Simulation summary

Compound	Space group	Case	Method	Remark	Lattice thermal conductivity at 300 K with defect scattering from force-constant changes only [W m⁻¹ K⁻¹]
4H-silicon carbide	-	substitutional P impurity at the C site (P$_{C}$), 4H polytype, quasi-cubic (k) C site, charge +1, no free-carrier scattering, 1e20 defects/cm³, averaged over directions	HSE06 (partly with r²SCAN force constants) + T-matrix and Boltzmann transport	the same calculation in r2SCAN missed its lab check on dopants that give free carriers; the defect's scattering is probably a little low	368
wurtzite AlN	P63mc	C on Al's site, charge -1, C relaxed off the site, no free-carrier scattering, 1e20 defects/cm³, averaged over directions	PBEsol (partly with r²SCAN force constants) + T-matrix and Boltzmann transport	the same calculation in r2SCAN missed its lab check on dopants that give free carriers; the defect's scattering is probably a little low	160